With r2SCAN, we obtain for AgPaS3 (Cmcm) a G-modulus of 19 GPa and a tensile modulus of 52 GPa.
Calculations on Rb2PtSe2 (Immm) with r2SCAN+rVV10 yield a G-modulus of 18 GPa and a tensile modulus of 45 GPa.
With r2SCAN+U, we obtain for Cu4CrBr6Cl (F-43m) a G-modulus of 11 GPa and a tensile modulus of 29 GPa.
With r2SCAN, we obtain for CaPtSi (P2_13) a G-modulus of 23 GPa and a tensile modulus of 64 GPa.
With r2SCAN, we obtain for NbCrB4 (Cmmm) a G-modulus of 198 GPa and a tensile modulus of 478 GPa.
With r2SCAN, we obtain for BeAl2C2 (Pnma) a G-modulus of 143 GPa and a tensile modulus of 337 GPa.
Calculations on LiBF4 (I-4) with r2SCAN yield a G-modulus of 2.9 GPa and a tensile modulus of 7.3 GPa.
With r2SCAN, we obtain for LaIrP (I4_1md) a G-modulus of 46 GPa and a tensile modulus of 123 GPa.
Calculations on BaHgTl (P6_3/mmc) with r2SCAN yield a G-modulus of 17 GPa and a tensile modulus of 43 GPa.
With PBE, we obtain for VMoN2 (P6_3/mmc) a G-modulus of 258.2 GPa and a tensile modulus of 619 GPa.
Calculations on HfBeSi (P6_3/mmc) with PBE yield a G-modulus of 118 GPa and a tensile modulus of 280 GPa.
Calculations on Rb2Ag3InTe4 (P4_2/mcm) with r2SCAN+rVV10 yield a G-modulus of 7 GPa and a tensile modulus of 19 GPa.
Calculations on HfGaAl (I4_1/amd) with r2SCAN yield a G-modulus of 79.2 GPa and a tensile modulus of 194 GPa.
With r2SCAN+rVV10, we obtain for monoclinic Li3InCl6 (C2/m) a G-modulus of 17 GPa and a tensile modulus of 42 GPa.
With r2SCAN+rVV10, we obtain for Li2VO3Cl (P2_1/m) a G-modulus of 21 GPa and a tensile modulus of 53 GPa.
Calculations on CdCl2-type NiCl2 with r2SCAN+U yield a G-modulus of 13 GPa and a tensile modulus of 32 GPa.
Calculations on Ho5Th3S6 (R-3m) with r2SCAN yield a G-modulus of 37 GPa and a tensile modulus of 98 GPa.
Calculations on TlPO4 (Cmcm) with PBE yield a G-modulus of 31 GPa and a tensile modulus of 80 GPa.
Calculations on Tm5Ag12In3 (R-3m) (spin polarization neglected) with PBE yield a G-modulus of 16 GPa and a tensile modulus of 46 GPa.
With r2SCAN+rVV10, we obtain for Na2NiO2 (I4/mmm) a G-modulus of 30 GPa and a tensile modulus of 77 GPa.
Calculations on Sm4YbNi2B6 (R-3m) with r2SCAN yield a G-modulus of 64.2 GPa and a tensile modulus of 155 GPa.
With r2SCAN, we obtain for elpasolite Rb2NaAlF6 (Fm-3m) a G-modulus of 29.9 GPa and a tensile modulus of 75 GPa.
With r2SCAN, we obtain for ThAl2 (P6/mmm) a G-modulus of 64 GPa and a tensile modulus of 156 GPa.
Calculations on GdRhSnH2 (P63/mmc) with r2SCAN yield a G-modulus of 41 GPa and a tensile modulus of 109 GPa.
Calculations on CsMnAs (P4/nmm) with r2SCAN yield a G-modulus of 15 GPa and a tensile modulus of 36 GPa.
With r2SCAN, we obtain for ScCuIn (P-62m) a G-modulus of 52 GPa and a tensile modulus of 131 GPa.
Calculations on MnGa2 (P4/mmm) with r2SCAN yield a G-modulus of 45.5 GPa and a tensile modulus of 114 GPa.
Calculations on Li3SbSe3 (P63) with PBE yield a G-modulus of 7.5 GPa and a tensile modulus of 19 GPa.
With PBE, we obtain for Dy4Au9In3 (Pm-3m) (spin polarization neglected) a G-modulus of 20 GPa and a tensile modulus of 56 GPa.
With PBE, we obtain for Nb4N3 (Pm-3m) a G-modulus of 156 GPa and a tensile modulus of 396 GPa.
With r2SCAN, we obtain for KTi4As5 (P-6m2) a G-modulus of 45 GPa and a tensile modulus of 115 GPa.
With r2SCAN+rVV10, we obtain for Bi2MgTe4 (R-3m) a G-modulus of 19 GPa and a tensile modulus of 47 GPa.